* NiAl(110) (clean surface), C atom (bonded to 3 F and C; one of 2 alike) of intact adsorbed hexafluoroacetylacetone (enol), surface coverage 1.08 nm⁻²: r2SCAN ΔSCF on r2SCAN+rVV10 geometries (remark: its lab check passed, but had no case like this) core-level C 1s binding energy (from the Fermi level, calibrated to one measured line) 291.58 eV
* GaN (P63mc, No. 186), ordered In-for-Ga substitution (1 per 6 Ga sites), wurtzite phase, neutral Ga5InN6 cell with P31m symmetry, under uniaxial tensile stress in the [0001] direction: DFT (r2SCAN) strain energy (at 13.8% tensile strain) 192.5 meV/atom, strain energy (at 15% tensile strain) 219.5 meV/atom
* gas-phase electron-impact dissociative ionization CF3CH2CHF2 + e⁻ → CF3CH2⁺ (rearranged) + CHF2 + 2e⁻, parent molecule: 1,1,1,3,3-pentafluoropropane: CCSD(T)//ωB97X-D3(BJ) thermochemical threshold energy at 0 K 13.10 eV
* the aqueous reaction SiF(NH2)2(NHSiH3) + H3PO4 → SiH3(NH2) + SiF(NH2)2(OP(O)(OH)2), undissociated molecules at 1 mol/L in pure water, no explicit solvent: r2SCAN-D4/SMD//B3LYP-D4 (remark: checked against only a few measurements) Gibbs energy of reaction at 25 °C -47.0 kJ/mol
* H2 on Mo(110) with 10.7 preadsorbed O atoms per nm², in-plane cell area 1.12 nm²: optB88-vdW//rev-vdW-DF2 (remark: the same calculation in rev-vdW-DF2 missed its lab check on clean surfaces; it may split as it lands; the layer has a lower arrangement that the search missed) change in adsorption energy from the clean surface (positive if weaker) 0.16 eV
* monolayer SnS2 on monolayer GaSe in antiparallel AbbA BaC stacking, stacking written from the bottom layer up, anion sites capitalized, lattice mismatch fully accommodated by strain: rev-vdW-DF2 with spin-orbit coupling (remark: not checked against measurements) valence band maximum relative to the vacuum above (at 0.24 of the way from Γ to K) -6.084 eV, share of the valence band maximum on layer 1 from the bottom 90 %, share of the valence band maximum on layer 2 from the bottom 10 %, conduction band minimum relative to the vacuum above (at M) -5.566 eV, share of the conduction band minimum on layer 1 from the bottom 3 %, share of the conduction band minimum on layer 2 from the bottom 97 %
* rock salt Al0.67Sc0.33N with Ti on 12.5% of the cation sites and compensating vacancies on 4.17% of the cation sites, stress-free, one quasi-random Al24Sc16Ti6N48 cell: r2SCAN+rVV10 effective coordination number of N 5.5, mean bond length of N 2.096 Å
* half-Heusler MgCuSb, r2SCAN-relaxed structure: HSE06 + Boltzmann transport with a constant relaxation time (remark: the same calculation in r2SCAN missed its lab check on Hall coefficients for a constant mean free path) ordinary weak-field Hall coefficient at 295 K (negative if electron-like) 6.70 ×10⁻¹⁰ m³/C
* C in place of one W atom 4.4 Å below the W(110) surface, C relaxes off the site: rev-vdW-DF2 (remark: this method missed its lab check on pure metals) substitution energy (C taken from gaseous CH4 minus 2 H2, W returned to solid W) 4.14 eV
* a 4-atom Pd cluster on bare α-Al2O3(0001), lowest form found, unreacted with the surface: r2SCAN+rVV10 (remark: this method missed its lab check; the flat form isn't level) binding energy per atom against isolated adatoms (positive if bound) 0.95 eV, energy to detach one atom as an isolated adatom 1.74 eV, binding energy per atom against free atoms (positive if bound) 2.79 eV, energy to split into adsorbed clusters of 2 and 2 atoms 2.41 eV
* a-HfO2/a-InGaZnO4 stack, Zn atom (bonded to 4 O at 1.93 to 2.16 Å; 2.2 Å from the defect's centre; 6.8 Å into the amorphous InGaZnO4 from the interface) at an O vacancy (charge 0; 6.5 Å into the amorphous InGaZnO4 from the interface) in a stack: PBEsol ΔSCF on HSE06 geometries (remark: atoms' shifts narrowly missed their lab check; one small model of the interface) core-level Zn 2p binding-energy shift (relative to the mean line inside the amorphous InGaZnO4 without the defect) 0.38 eV, initial-state part of the Zn 2p shift (relative to the mean line inside the amorphous InGaZnO4 without the defect) 0.68 eV, final-state (screening) part of the Zn 2p shift (relative to the mean line inside the amorphous InGaZnO4 without the defect) -0.30 eV
* gaseous WClBr⁻, anion of: bromochlorotungsten: ωB97M-V//ωB97X-D3(BJ) (remark: a ground state's spin is unsure; the ion may have a lower form) ground-state spin multiplicity 6